First-principles data

[rev-vdW-DF2] MoNCl3(ad) → MoCl3(ad) + N(ad) on β-Mo2N(001) (Mo/N-terminated) (remark: a lower path, on which other bonds change too, may exist; a much lower path may exist): Mo-N distance in the transition state (breaking bond) = 2.75 Å, magnitude of the transition state's imaginary frequency (rigid slab) = 66 cm-1, net Bader charge on the adsorbate in the transition state = -1.84 e, zero-point correction to the forward barrier = -0.05 eV
[rev-vdW-DF2] N-transfer step from adsorbed MoN(CO) to the Mo(110) surface, MoN(CO)* → Mo(CO)* + N*: Mo-N distance in the transition state (breaking bond) = 3.02 Å, magnitude of the transition state's imaginary frequency (rigid slab) = 138 cm-1, net Bader charge on the adsorbate in the transition state = -2.05 e, zero-point correction to the forward barrier = -0.05 eV